Calculated properties

Sc₂MnCo₂Al (C2/m)
functional: mBEEF
magnetization M: 0.65 Bohr magnetons per atom